Computed values

## lithium calcium magnesium chloride (Li$_2$CaMgCl$_6$) in R3, #146, point defect $\mathrm{Ag_{Mg}}$, sublattice concentration 1/4
r²SCAN+D3(BJ)-ATM results
net spin moment of the cell: 1 μB
largest spin moment on one atom: 0.379 μB

## PdGeTe in P2$_1$3, #198, neutral point defect $\mathrm{v_{Pd}}$, 24-atom cell, chemical potentials of the pure elements
DFT (PBEsol) results
formation energy: 2.20 eV

## FeCuSb$_2$O$_6$ in R3, #146
DFT (PBEsol) results
density: 5.787 g/cm³
mean distance to the nearest neighbour: 1.990 Å
lattice constant a: 5.258 Å
lattice constant c: 16.50 Å
mean distance from Sb to its 3 nearest neighbours: 2.035 Å

## NiCu intermetallic in I4$_1$/amd, #141, (001) face, 15.7 Å thick
DFT (PBEsol) results
work function: 5.01 eV